Calculated properties

r²SCAN gives Mg8Ga3Sn2 (Cmmm) a resistivity × MFP, worst axis of 46.3 ×10⁻¹⁶ Ω m². r²SCAN predicts that Cr2RuRh (Pmmn) has a resistivity × MFP, worst axis of 17.8 ×10⁻¹⁶ Ω m². r2SCAN+rVV10 gives La6S5 (C2/m) a resistivity × MFP, worst axis of 36.8 ×10⁻¹⁶ Ω m². r²SCAN gives La3Pd3Si (C2/m) a resistivity × MFP, worst axis of 36.5 ×10⁻¹⁶ Ω m². r²SCAN predicts that Ba2Pd4In3Bi (P-4m2) has a resistivity × MFP, worst axis of 63.0 ×10⁻¹⁶ Ω m². r²SCAN gives CaRh4Ga6 (P-6m2) a resistivity × MFP, worst axis of 30.8 ×10⁻¹⁶ Ω m². r²SCAN gives FeCo3 (P4/nmm) a resistivity × MFP, worst axis of 10.6 ×10⁻¹⁶ Ω m² and a spin polarisation of the current of 67 %. r²SCAN predicts that BaRh3Cu2 (P6/mmm) has a resistivity × MFP, worst axis of 23.1 ×10⁻¹⁶ Ω m². r²SCAN predicts that Co2Rh2Pt (C2/m) has a resistivity × MFP, worst axis of 11.1 ×10⁻¹⁶ Ω m² and a spin polarisation of the current of -22 %. r²SCAN predicts that ScV2Ru5B2 (Cmmm) has a resistivity × MFP, worst axis of 38.4 ×10⁻¹⁶ Ω m². r²SCAN gives Nb2Ga5 (P4/mbm) a resistivity × MFP, worst axis of 23.0 ×10⁻¹⁶ Ω m². r²SCAN predicts that Pd4Te3Se2 (C2/m) has a resistivity × MFP, worst axis of 35.3 ×10⁻¹⁶ Ω m².